Computed values

At the r2SCAN+rVV10 level, HgCs₂I₄ (P2₁/m) shows an elastic modulus c46 of -1.3 GPa.

According to DFT-r2SCAN, NiIrPt2 (R3m) has a mean atomic spin moment of nickel including its induced spin density of 0.91 μ_B.

At the DFT-r2SCAN level, Ba2LaIrO6 (P42/m) shows a critical temperature for antiferromagnetic order of 37 K, a T_ord (mean field) of 91 K, a paramagnetic Curie temperature θp of 30 K, a magnon bandwidth W of 38 meV and a maximum magnon propagation speed of 24 km s⁻¹.

At the DFT-r2SCAN level, Zr21S8 (I4/m) shows a modulus of elasticity in shear of 57.0 GPa, a Young's modulus of 149 GPa, a ν of 0.30, a density of 6.28 g cm⁻³, a K of 126 GPa and an elastic anisotropy index Aᵁ of 0.11.

According to DFT-r2SCAN, Ir₅RuNb₂ (Pbam) has a formation energy of -0.6 eV/atom.

At the DFT-r2SCAN level, Hf₆C₅N (C2/m) shows an elastic modulus c11 of 525 GPa, an elastic modulus c12 of 114 GPa, an elastic modulus c13 of 118 GPa, an elastic modulus c22 of 525 GPa, an elastic modulus c23 of 119 GPa and an elastic modulus c33 of 520 GPa.

At the DFT-r2SCAN level, AgZrSc₂O (P4/mmm) shows an avg. Bader vol. (Sc) of 12.0 Å3, an avg. Bader vol. (Zr) of 17.2 Å3, an avg. Bader vol. (Ag) of 32.8 Å3 and an avg. Bader vol. (O) of 11.3 Å3.

According to DFT-HSE06, GaMnSr₂S₅ (P1) has a calculated VBM–CBM gap of 1.3 eV.

At the r2SCAN+rVV10 shifted to the HSE06 gap level, EuFrCl₃ (I4/mcm) shows an E_onset (direct absorption, α = 1/μm) of 3.32 eV, a calculated optical absorption onset relative to Eg of 0.39 eV, an E_onset (direct absorption, α = 10/μm) of 4.38 eV, a 589 nm absorption coefficient due to k-conserving transitions of 0.00 per μm and a theoretical maximum power conversion efficiency of a 0.5 μm thick solar cell from direct absorption of 2.2 %.

According to DFT-r2SCAN, Al₁₀Os₂Lu (Cmcm) has an avg. Bader vol. (Lu) of 15.4 Å3, an avg. Bader vol. (Os) of 42.8 Å3 and an avg. Bader vol. (Al) of 10.7 Å3.

According to r2SCAN+rVV10, C₁₁H₁₄N₂OS (P1̄) has a shortest H–N bond length of 1.02 Å, a shortest C–H bond length of 1.08 Å, a shortest C–O bond length of 1.23 Å, a shortest C–N bond length of 1.33 Å, a first-neighbor distance r(C–C) of 1.39 Å and a shortest C–S bond length of 1.68 Å.

At the DFT-r2SCAN level, TaSbO₄ (Pnna) shows an elastic modulus c44 of 53.9 GPa, an elastic modulus c55 of 59.1 GPa and an elastic modulus c66 of 23.4 GPa.

At the DFT-r2SCAN level, WPa₃N₇ (C222₁) shows a shortest W–N bond length of 1.87 Å and a shortest Pa–N bond length of 2.22 Å.

According to r2SCAN shifted to the HSE06 gap, VTl₃O₄ (Imm2) has a refractive index in the long-wavelength limit of 2.28, an electronic contribution to the dielectric constant of 5.19, a refractive index n (λ = 589 nm) of 2.40, an optical birefringence (λ → ∞) of 0.073, a birefringence value (Δn) at λ = 589 nm of 0.104 and a νd of 14.

According to DFT-HSE06, CuTlCsCl₄ (P2₁/m) has a calculated minimum direct band gap of 2.03 eV and a bandgap calculated with spin–orbit coupling (SOC) of 1.99 eV.

According to DFT-r2SCAN, SnPtRu₂Sc₄ (R3̄m) has a Sn 5s orbital occupancy per atom of 1.4, an occupied Sn 5s band centre relative to EF of -8.42 eV, a Sn 5p orbital occupancy per atom of 3.1 and an occupied Sn 5p band centre relative to EF of -3.24 eV.